{"formula": "intermetallic Pd5Zn", "sg": "C2/m", "xc": "r2SCAN+D3(BJ)-ATM+SOC", "DOS within ~0.4 eV of EF [states/eV per atom]": 1.063}
{"formula": "CoPt5Cu6", "sg": "P-62m", "xc": "HSE06 hybrid DFT", "DOS within ~0.4 eV of EF [states/eV per atom]": 0.319, "spin polarization ratio near the Fermi energy [%]": -9.92, "largest on-site spin moment [μB]": 2.353}
{"formula": "strontium monogermanide (SrGe)", "sg": "P21/m", "xc": "optB88-vdW", "DOS within ~0.4 eV of EF [states/eV per atom]": 0.421}
{"formula": "intermetallic Ta4Pt", "sg": "Fmmm", "xc": "WC", "DOS within ~0.4 eV of EF [states/eV per atom]": 1.005}
{"formula": "ordered WTaS3.5Se0.5", "sg": "P3m1", "xc": "HSE06+D3(BJ)", "DOS within ~0.4 eV of EF [states/eV per atom]": 0.274}
{"formula": "CuAu-I-type MnPd", "case": "+2% [001] uniaxial strain", "xc": "v2-sregTM", "DOS within ~0.4 eV of EF [states/eV per atom]": 0.420, "largest on-site spin moment [μB]": 3.904, "experimental value": "unstrained MnPd (CuAuI type, P4/mmm): ordered moment 4.4 μB (for Mn, 298 K, neutron diffraction)"}
{"formula": "AgMn2AlO4 (silver manganese aluminum oxide)", "sg": "I-42m", "xc": "PBEsol+SOC", "remark": "not the ground state", "DOS within ~0.4 eV of EF [states/eV per atom]": 0.332, "largest on-site spin moment [μB]": 4.366, "largest orbital moment magnitude on any atom [μB]": 0.007}
{"formula": "BaNbP2O8", "sg": "C2/m", "case": "uniaxial ε_[100] = +2.25%, ε⊥ = 0", "xc": "r2SCAN meta-GGA", "remark": "doubtful: a missing or small moment may come from starting with too little spin, or none", "DOS within ~0.4 eV of EF [states/eV per atom]": 0.427}
{"formula": "intermetallic Mg3Hf5Zr", "sg": "Cm", "xc": "DFT (PBEsol)", "DOS within ~0.4 eV of EF [states/eV per atom]": 0.700, "modulus of rigidity (Hill average) [GPa]": 51.52, "polycrystalline Young's modulus (Hill) [GPa]": 127.2, "highest Γ-point phonon frequency of the simulation cell [cm^-1]": 243.8, "ΔE_mix vs. R-3m MgZr2 and R-3m MgHf2 [meV/atom]": 0.898, "Poisson's ratio (Voigt–Reuss–Hill average)": 0.235}
{"formula": "Y3LuSb2Te2", "sg": "Cm", "xc": "HISS", "DOS within ~0.4 eV of EF [states/eV per atom]": 0.341, "ΔE_mix vs. R-3m Y2SbTe and R-3m Lu2SbTe [meV/atom]": -0.276}
{"formula": "Sc6In4AlGa", "sg": "I4/mmm", "xc": "revTPSS", "DOS within ~0.4 eV of EF [states/eV per atom]": 0.833}
{"formula": "intermetallic La3FeNiAu2", "sg": "Cm", "xc": "rev-vdW-DF2", "remark": "not the ground state", "DOS within ~0.4 eV of EF [states/eV per atom]": 0.948, "spin polarization ratio near the Fermi energy [%]": -25.13, "largest on-site spin moment [μB]": 1.774}
{"formula": "ordered TiMoS2.5Se1.5", "sg": "P3m1", "case": "sheared by +1.12% between the [11-20] and [1-100] axes", "xc": "BEEF-vdW", "DOS within ~0.4 eV of EF [states/eV per atom]": 0.282}
{"formula": "BaTi2As2O", "sg": "P4/mmm", "xc": "DFT (PBEsol)", "DOS within ~0.4 eV of EF [states/eV per atom]": 0.587}
{"formula": "ordered Ba0.5Sr0.5In0.25Ga0.75Al", "sg": "I4mm", "case": "sheared by +4.5% between the [110] and [001] axes", "xc": "MS1", "DOS within ~0.4 eV of EF [states/eV per atom]": 0.300}
{"formula": "1T-niobium(IV) sulfide", "sg": "P-3m1", "xc": "LDA (VWN)", "DOS within ~0.4 eV of EF [states/eV per atom]": 0.537}
{"formula": "Ti6RuAlC4", "sg": "P-6m2", "xc": "HSE06 hybrid DFT", "DOS within ~0.4 eV of EF [states/eV per atom]": 0.294}
{"formula": "intermetallic Co2AgAl2", "sg": "Cm", "xc": "HISS", "DOS within ~0.4 eV of EF [states/eV per atom]": 0.235, "spin polarization ratio near the Fermi energy [%]": -0.16, "largest on-site spin moment [μB]": 1.956}
{"formula": "MgLaCuZn", "sg": "Imm2", "xc": "DFT (PBEsol)", "DOS within ~0.4 eV of EF [states/eV per atom]": 0.534}
{"formula": "intermetallic Zn4InHg3Al4", "sg": "I4mm", "xc": "HSE06 hybrid DFT", "remark": "doubtful", "DOS within ~0.4 eV of EF [states/eV per atom]": 0.278}
{"formula": "HfScB4", "sg": "P6/mmm", "case": "1 + 1 superlattice", "xc": "M11-L", "DOS within ~0.4 eV of EF [states/eV per atom]": 0.219}
{"formula": "SrMgZn2Ge2 (strontium magnesium zinc germanide)", "sg": "C2/m", "xc": "BEEF-vdW", "DOS within ~0.4 eV of EF [states/eV per atom]": 0.178}
{"formula": "intermetallic Hf5Ta3V4", "sg": "I4mm", "xc": "HSE06 hybrid DFT", "DOS within ~0.4 eV of EF [states/eV per atom]": 0.888, "ΔE_mix vs. P4/nmm Ta2V and P4/nmm Hf2V [meV/atom]": 62.78}
{"formula": "Ta2CN", "sg": "Amm2", "xc": "r2SCAN meta-GGA", "DOS within ~0.4 eV of EF [states/eV per atom]": 0.301}
{"formula": "SrPdGe3", "sg": "Fmm2", "xc": "SCAN+rVV10", "DOS within ~0.4 eV of EF [states/eV per atom]": 0.316}
{"formula": "TaRu3Si2", "sg": "P4/mmm", "xc": "r2SCAN meta-GGA", "DOS within ~0.4 eV of EF [states/eV per atom]": 0.479}
{"formula": "ordered La3As0.5P1.5", "sg": "Cm", "xc": "r2SCAN+D3(BJ)-ATM", "DOS within ~0.4 eV of EF [states/eV per atom]": 0.760, "ΔE_mix vs. P-3m1 La3P2 and P-3m1 La3As2 [meV/atom]": 1.761}
{"formula": "HfTaSi", "sg": "P4/nmm", "xc": "HSE06 hybrid DFT", "DOS within ~0.4 eV of EF [states/eV per atom]": 0.314}
{"formula": "ordered La2Al2Se0.5S0.5", "sg": "C2/m", "xc": "PBEsol+D3(BJ)", "DOS within ~0.4 eV of EF [states/eV per atom]": 0.430}
{"formula": "GdIr2Si2", "sg": "I4/mmm", "case": "+1% biaxial strain in the (001) plane", "xc": "rev-vdW-DF2+U+SOC", "DOS within ~0.4 eV of EF [states/eV per atom]": 0.346, "largest on-site spin moment [μB]": 6.876, "largest orbital moment magnitude on any atom [μB]": 0.001}
{"formula": "VTaGe4 (vanadium tantalum germanide)", "sg": "P-1", "xc": "r2SCAN+SOC", "DOS within ~0.4 eV of EF [states/eV per atom]": 0.358}
{"formula": "ordered Ta0.5Nb2.5Si", "sg": "P-4m2", "xc": "DFT (PBEsol)", "DOS within ~0.4 eV of EF [states/eV per atom]": 1.050, "highest Γ-point phonon frequency of the simulation cell [cm^-1]": 271.2, "ΔE_mix vs. Pm-3n Nb3Si and Pm-3n Ta3Si [meV/atom]": 0.319}